Simulation summary

Crystal & Space group & Case & Method & Remark & Result \\
\hline
molybdenum monocarbide & P$\bar{6}$m2 & Hf diffusion via vacancies, Mo-substitutional, in a pair with V_Mo, rich limits at Δμ$_{i}$ = 0 or zero vacancy formation energy, whichever is reached first, without other compounds & r²SCAN & this method missed its lab check; diffusion in real samples may be far faster & activation energy of diffusion with equilibrium vacancies, Mo-rich 8.54 eV; activation energy of diffusion with equilibrium vacancies, C-rich 8.11 eV \\
W2C & P-31m & Au migration by the vacancy mechanism, on W's site, paired with a vacancy of W, rich limits set by the pure elements or spontaneous vacancies, ignoring other compounds & optB86b-vdW on r2SCAN geometries & the same calculation in r2SCAN missed its lab check; diffusion in real samples may be far faster & activation energy of diffusion with equilibrium vacancies, W-rich 4.29 eV; activation energy of diffusion with equilibrium vacancies, C-rich 4.21 eV \\